4H-silicon carbide (space group No. 186), S_C–N_C center, 4H polytype, charge 0, spin 1/2, on the hexagonal site of C and the quasi-cubic site of C, about Cs symmetry, nucleus: C with 4 Si at 1.89 to 1.90 Å, 3.56 Å from the atom with the most spin by PBEsol on HSE06 geometries (remark: probably depends on the cell's size) => A_iso(¹³C) 35.4 MHz, b(¹³C) (where A∥ = a + 2b) 0.08 MHz, local spin population from Voronoi analysis 0.007 electrons
cubic carbon (space group No. 227), Mg_C–Al_C center, charge +1, spin 1, about C3v symmetry, nucleus: C with 3 C at 1.49 to 1.51 Å and 1 Mg at 1.99 Å, with the most spin, mean of 3 alike by HSE06 => A_iso(¹³C) 53.6 MHz, b(¹³C) (where A∥ = a + 2b) 25.5 MHz, local spin population from Voronoi analysis 0.435 electrons, spin-up minus spin-down s occupation in the atom's PAW sphere 0.024 electrons, p-projected spin magnetization within the atom's PAW sphere 0.276 electrons